Simulation summary

* Mo3InSe3 [P6_3/m]: HSE06 + spin-orbit coupling σa/τ (undoped, 300 K) 0.45 ×10¹⁸ per Ω m s, σa/τ (undoped, 600 K) 0.42 ×10¹⁸ per Ω m s, σa/τ (undoped, 900 K) 0.43 ×10¹⁸ per Ω m s, intrinsic c-axis conductivity per unit relaxation time (σc/τ) at T = 300 K 190 ×10¹⁸ per Ω m s, intrinsic c-axis conductivity per unit relaxation time (σc/τ) at T = 600 K 220 ×10¹⁸ per Ω m s, intrinsic c-axis conductivity per unit relaxation time (σc/τ) at T = 900 K 220 ×10¹⁸ per Ω m s
* Tb2SnS5 [Pbam], holes: HSE 600 K Seebeck coefficient when doped to 1e+18 carriers per cubic centimeter 660 uV/K, 600 K Seebeck coefficient when doped to 1e+19 carriers per cubic centimeter 463 uV/K, 600 K Seebeck coefficient when doped to 1e+20 carriers per cubic centimeter 272 uV/K, 600 K Seebeck coefficient when doped to 1e+21 carriers per cubic centimeter 117 uV/K
* Sn5O2(PO4)2 [P-1]: r²SCAN average frequency weighted by the Sn partial VDOS 125 cm-1, average frequency weighted by the P partial VDOS 628 cm-1, average frequency weighted by the O partial VDOS 463 cm-1
* NiSi64 [P-43m]: r2SCAN + spin-orbit coupling (remark: The undoped crystal's own electrons and holes change the coefficient by 10 μV/K or more up to 10¹⁸ per cm³ at 600 K and up to 10¹⁹ at 900 K, and the second set's often at heavier doping and lower temperature too. Those values, of which some even have their sign reversed, hang on the gap, and on giving electrons and holes the same relaxation time. HSE06 gives these bands a gap of 0.98 eV) intrinsic Seebeck coefficient at 300 K with DOS scattering -822 uV/K, intrinsic Seebeck coefficient at 600 K with DOS scattering -393 uV/K, intrinsic Seebeck coefficient at 900 K with DOS scattering -263 uV/K
* Y2SrO4 [Cmcm], holes: r2SCAN + spin-orbit coupling 600 K Seebeck coefficient when doped to 1e+18 carriers per cubic centimeter 792 uV/K, 600 K Seebeck coefficient when doped to 1e+19 carriers per cubic centimeter 594 uV/K, 600 K Seebeck coefficient when doped to 1e+20 carriers per cubic centimeter 396 uV/K, 600 K Seebeck coefficient when doped to 1e+21 carriers per cubic centimeter 204 uV/K
* CsLiSO4 [Pnma], holes: HSE06 + spin-orbit coupling 900 K Seebeck coefficient when doped to 1e+18 carriers per cubic centimeter 843 uV/K, 900 K Seebeck coefficient when doped to 1e+19 carriers per cubic centimeter 645 uV/K, 900 K Seebeck coefficient when doped to 1e+20 carriers per cubic centimeter 447 uV/K, 900 K Seebeck coefficient when doped to 1e+21 carriers per cubic centimeter 250 uV/K
* Y13La3O24 [C2], holes: r2SCAN + spin-orbit coupling 900 K Seebeck coefficient when doped to 1e+18 carriers per cubic centimeter 771 uV/K, 900 K Seebeck coefficient when doped to 1e+19 carriers per cubic centimeter 573 uV/K, 900 K Seebeck coefficient when doped to 1e+20 carriers per cubic centimeter 375 uV/K, 900 K Seebeck coefficient when doped to 1e+21 carriers per cubic centimeter 180 uV/K
* SrNi2As2O8 [R-3]: r2SCAN+U and HSE06 electronic part of the relative permittivity (εel) 3.39, ionic permittivity 11.6, optical refractive index 1.84, linear birefringence 0.051, normal-incidence reflectance below the band gap 0.088, clamped-ion polarisability 16.6 Å³ per formula unit